Simulation summary

According to r2SCAN+rVV10, BiMg3O5 in P-1 has a volume of 11 Å³/atom. According to DFT (r2SCAN), HfN2 in Pa-3 has a magnetic moment of 0.0 μB/atom.